Compound	Space group	Case	Theory	Smallest-magnitude principal value of the ¹³C hyperfine tensor [MHz]	Principal ¹³C hyperfine coupling constant of intermediate magnitude [MHz]	Largest-magnitude principal value of the ¹³C hyperfine tensor [MHz]	Part of the ¹³C hyperfine constant a_iso due to core-electron spin polarization [MHz]
C	Fd-3m	Ge on C's site next to O on C's site, charge +1, spin 1/2, about Cs symmetry, nucleus: C with 4 C at 1.53 to 1.54 Å, 3.7 Å from the atom with the most spin, mean of 2 alike	HSE06	9.80	9.97	14.5	-1.02